rev-vdW-DF2 predicts that trigonal HfSiCSn (P3m1) (on the lattice of GeSiCSn) has a near-Fermi-level density of states (DOS, window half-width ≈ 0.4 eV) of 0.442 states/eV per atom.
PBE gives trigonal Ti<sub>2</sub>WMoS<sub>8</sub> (P3m1) (+2.4% shear strain between [1-100] and [11-20]) a near-Fermi-level density of states (DOS, window half-width ≈ 0.4 eV) of 0.190 states/eV per atom.
r²SCAN gives monoclinic ZrHfSi<sub>4</sub> (C2/m) (on the lattice of ZrTiSi4) a near-Fermi-level density of states (DOS, window half-width ≈ 0.4 eV) of 0.243 states/eV per atom.
PBE gives orthorhombic Ti<sub>2</sub>NbMoSi<sub>8</sub> (Pmm2) a near-Fermi-level density of states (DOS, window half-width ≈ 0.4 eV) of 0.415 states/eV per atom.
PBE+D3(BJ) predicts that trigonal W<sub>3</sub>NbS<sub>6</sub>Se<sub>2</sub> (P3m1) (remark: doubtful) has a near-Fermi-level density of states (DOS, window half-width ≈ 0.4 eV) of 0.198 states/eV per atom.
r²SCAN gives hexagonal LaThRu<sub>6</sub>B<sub>4</sub> (P6/mmm) (-3% biaxial strain in the (10-10) plane, other dimensions held) a near-Fermi-level density of states (DOS, window half-width ≈ 0.4 eV) of 0.608 states/eV per atom, a strain energy per atom of 43.22 meV per atom and an average in-plane normal stress (+ tensile, − compressive) of -18.47 GPa.
TPSS gives monoclinic HfZrTiN<sub>3</sub> (C2/m) (+1% biaxial strain in the (001) plane) a near-Fermi-level density of states (DOS, window half-width ≈ 0.4 eV) of 0.322 states/eV per atom.
LDA gives monoclinic Nb<sub>2</sub>TiTaO<sub>8</sub> (Cm) (on the lattice of Nb2TiVO8) a near-Fermi-level density of states (DOS, window half-width ≈ 0.4 eV) of 0.265 states/eV per atom.
LDA predicts that vanadium dioxide(B) (C2/m) has a near-Fermi-level density of states (DOS, window half-width ≈ 0.4 eV) of 0.461 states/eV per atom, a spin polarization near the Fermi level of 76.96 % and a largest on-site spin moment of 1.116 μB.
revTPSS gives monoclinic Ru<sub>2</sub>CoNiSi<sub>8</sub> (Cm) (-3% uniaxial strain along [001]) a near-Fermi-level density of states (DOS, window half-width ≈ 0.4 eV) of 0.297 states/eV per atom.
PBE gives ZnMn2S4 (Fd-3m) a near-Fermi-level density of states (DOS, window half-width ≈ 0.4 eV) of 0.567 states/eV per atom, a spin polarization near the Fermi level of -72.52 % and a largest on-site spin moment of 2.001 μB.
LDA gives tetragonal AuScTe<sub>2</sub> (P4/mmm) a near-Fermi-level density of states (DOS, window half-width ≈ 0.4 eV) of 0.474 states/eV per atom.
GFN1-xTB (tight binding) gives trigonal SnSi<sub>5</sub>C<sub>3</sub>Ge<sub>3</sub> (P3m1) a near-Fermi-level density of states (DOS, window half-width ≈ 0.4 eV) of 0.105 states/eV per atom.
rSCAN predicts that orthorhombic Ti<sub>5</sub>V<sub>3</sub>Si<sub>8</sub> (Cmmm) (+3% uniaxial strain along [001]) has a near-Fermi-level density of states (DOS, window half-width ≈ 0.4 eV) of 0.661 states/eV per atom.
LDA predicts that hexagonal NbTiAlC (P6<sub>3</sub>mc) has a near-Fermi-level density of states (DOS, window half-width ≈ 0.4 eV) of 0.350 states/eV per atom.
r²SCAN gives Sn2SeTe (Cm) (on the lattice of Ge2SeTe) a near-Fermi-level density of states (DOS, window half-width ≈ 0.4 eV) of 0.178 states/eV per atom.
r²SCAN gives trigonal Ga<sub>3</sub>NAsSb (P3m1) a near-Fermi-level density of states (DOS, window half-width ≈ 0.4 eV) of 0.109 states/eV per atom.
LDA predicts that Pt2Se3Te (P-3m1) (+1% biaxial strain in the (0001) plane) has a near-Fermi-level density of states (DOS, window half-width ≈ 0.4 eV) of 0.323 states/eV per atom.
As measured, MnSe2 (pyrite, Pa-3) has an ordered moment of 5 μB (for Mn). PBE gives MnSe2 (Pa-3) (spins ferromagnetic) a near-Fermi-level density of states (DOS, window half-width ≈ 0.4 eV) of 0.646 states/eV per atom, a spin polarization near the Fermi level of -76.48 % and a largest on-site spin moment of 1.173 μB.
PBE predicts that trigonal Sn<sub>2</sub>Mo<sub>2</sub>Se<sub>3</sub>Te<sub>5</sub> (P3m1) has a near-Fermi-level density of states (DOS, window half-width ≈ 0.4 eV) of 0.354 states/eV per atom.
r²SCAN gives La5Sn3 (P63/mcm) (on the lattice of Th5Sn3) (remark: doubtful: the average over energy may be far from the value at the Fermi level itself, and can even change the other way) a near-Fermi-level density of states (DOS, window half-width ≈ 0.4 eV) of 1.040 states/eV per atom.
LDA gives trigonal NbSi<sub>2</sub>C<sub>3</sub> (P3m1) (-2.4% biaxial strain in the (11-20) plane) a near-Fermi-level density of states (DOS, window half-width ≈ 0.4 eV) of 0.290 states/eV per atom, a strain energy per atom of 19.22 meV per atom and an average in-plane normal stress (+ tensile, − compressive) of -11.31 GPa.
r²SCAN+D3(BJ) gives La3Mo2N3O4 (I-4m2) a near-Fermi-level density of states (DOS, window half-width ≈ 0.4 eV) of 0.254 states/eV per atom.
PBE predicts that Ta3SnS6 (P63/mcm) (-2% biaxial strain in the (0001) plane) has a near-Fermi-level density of states (DOS, window half-width ≈ 0.4 eV) of 0.277 states/eV per atom, a strain energy per atom of 11.33 meV per atom and an average in-plane normal stress (+ tensile, − compressive) of -4.221 GPa.
PBE+D3(BJ) predicts that monoclinic Si<sub>2</sub>CGe (Cm) (+2.4% uniaxial strain along [100]) has a near-Fermi-level density of states (DOS, window half-width ≈ 0.4 eV) of 0.187 states/eV per atom.
revPBE+D3(BJ) predicts that monoclinic Ag<sub>10</sub>Cu<sub>2</sub>Sn<sub>3</sub>Sb (Pm) (+1.6% uniaxial strain along [010]) has a near-Fermi-level density of states (DOS, window half-width ≈ 0.4 eV) of 0.263 states/eV per atom.
As measured, unstrained PtMn (tetragonal, P4/mmm) has an ordered moment of 4.3 μB (for Mn, 290 K). PBEsol gives PtMn (P4/mmm) (+3% uniaxial strain along [001], other dimensions held) (remark: doubtful: the run may have ended in a false, metastable or unconverged electronic or spin state) a near-Fermi-level density of states (DOS, window half-width ≈ 0.4 eV) of 0.587 states/eV per atom, a largest on-site spin moment of 3.509 μB, a strain energy per atom of 10.80 meV per atom and a tension-positive uniaxial stress of 8.532 GPa.
GFN1-xTB (tight binding) gives Nb2SSe3 (P-6m2) a near-Fermi-level density of states (DOS, window half-width ≈ 0.4 eV) of 1.063 states/eV per atom.
LDA predicts that trigonal MnZn<sub>5</sub>O<sub>6</sub> (P3m1) (+3% uniaxial strain along [11-20]) has a near-Fermi-level density of states (DOS, window half-width ≈ 0.4 eV) of 0.059 states/eV per atom, a spin polarization near the Fermi level of 62.77 % and a largest on-site spin moment of 4.431 μB.
PBE predicts that orthorhombic CrFeB (Fmmm) (on the lattice of MoFeB) has a near-Fermi-level density of states (DOS, window half-width ≈ 0.4 eV) of 0.957 states/eV per atom and a largest on-site spin moment of 2.156 μB.
vdW-DF-cx gives monoclinic Hf<sub>3</sub>NbSe<sub>8</sub> (C2/m) (remark: doubtful) a near-Fermi-level density of states (DOS, window half-width ≈ 0.4 eV) of 0.330 states/eV per atom.
r²SCAN predicts that trigonal Ti<sub>2</sub>Te<sub>3</sub> (P-31c) (+1.6% uniaxial strain along [0001], other dimensions held) has a near-Fermi-level density of states (DOS, window half-width ≈ 0.4 eV) of 0.766 states/eV per atom, a strain energy per atom of 1.547 meV per atom and a tension-positive uniaxial stress of 1.389 GPa.